Simulation summary

## BiTeI (No. 160)
r2SCAN+rVV10 results
exfoliation energy: 14.6 meV/Å²

## MoSeS (No. 156)
optB86b-vdW results
exfoliation energy: 25.3 meV/Å²

## MoTe2 (No. 157)
r2SCAN+D4 results
exfoliation energy: 17.7 meV/Å²

## Be(NH2)Br (P2221)
r2SCAN+rVV10 results
exfoliation energy: 12.4 meV/Å²

## LiPO3 (Pbcm), orbitals: Li O P
r2SCAN+D4 results
exfoliation energy: 12.9 meV/Å²
share of Li s at the top of a free layer's filled states: 0.0 %
share of O s at the top of a free layer's filled states: 0.0 %
share of O p at the top of a free layer's filled states: 97 %
share of P s at the top of a free layer's filled states: 0.0 %
share of P p at the top of a free layer's filled states: 1 %

## KTl2AuO2 (No. 58)
rev-vdW-DF2 results
exfoliation energy: 18.1 meV/Å²
depth of a free layer's highest filled level below the vacuum's: 4.55 eV
net moment of a free layer: 0 μB per nm²
computed excess of a free layer's least direct gap over its band gap: 0.00 eV
computed excess of a free layer's band gap over the crystal's: 0.79 eV

## LiClO4 (No. 11)
r2SCAN+rVV10 results
exfoliation energy: 13.1 meV/Å²

## beta-ZrNCl
rev-vdW-DF2 results
exfoliation energy: 14.1 meV/Å²

## LiCN (No. 129)
rev-vdW-DF2 results
exfoliation energy: 26.3 meV/Å²

## 1T'''-MoS2
r2SCAN+D4 results
exfoliation energy: 19.8 meV/Å²

## Pb2SnIF5 (No. 99)
optB86b-vdW results
exfoliation energy: 24.8 meV/Å²

## Li(NH3)Cl (No. 36)
r2SCAN+rVV10 results
exfoliation energy: 15.6 meV/Å²

## ZrIBr (P-3m1)
r2SCAN+rVV10 results
exfoliation energy: 17.3 meV/Å²

## Re3Se4Br (P-1)
r2SCAN+rVV10 results
exfoliation energy: 20.9 meV/Å²

## AlOCl (No. 59)
optB86b-vdW results
exfoliation energy: 18.0 meV/Å²

## Ge2N2ICl (No. 7)
rev-vdW-DF2 results
exfoliation energy: 13.2 meV/Å²

## Sr2N (No. 166)
rev-vdW-DF2 results
exfoliation energy: 55.8 meV/Å²
depth of a free layer's highest filled level below the vacuum's: 3.47 eV
net moment of a free layer: 0 μB per nm²
computed excess of a free layer's band gap over the crystal's: 0.00 eV
step in the vacuum level across a free layer: 0.00 eV

## NbHSe2 (No. 194)
vdW-DF-cx results
exfoliation energy: 23.5 meV/Å²

## orthorhombic PdSe2
r2SCAN+rVV10 results
exfoliation energy: 26.4 meV/Å²

## rhombohedral Bi2Te3
r2SCAN+rVV10 results
exfoliation energy: 18.8 meV/Å²

## Hf(SeO3)2 (C2/m), orbitals: Hf O Se
r2SCAN+rVV10 results
exfoliation energy: 16.4 meV/Å²
share of Hf s at the top of a free layer's filled states: 0.0 %
share of Hf d at the top of a free layer's filled states: 0.0 %
share of O s at the top of a free layer's filled states: 0.0 %
share of O p at the top of a free layer's filled states: 75 %
share of Se s at the top of a free layer's filled states: 10 %